formula  space group  system  functional  remark  result
HfPdSe4  P2/m, #10  +1.5% (100) biaxial strain  rev-vdW-DF2  doubtful  density of states within about 0.2 eV of the Fermi energy 0.258 states/eV per atom
Cd2Hg2S3Se  P3m1, #156  -  GGA-PBE  -  mean atomic volume 27.4 Å^3/atom
Mo6CoCu  Pm-3, #200  -  GGA-PBEsol  -  mean atomic volume 14.2 Å^3/atom
SnGe2Te3  P4/mmm, #123  external pressure of 2 GPa  r²SCAN  -  computed E_gap 0.00 eV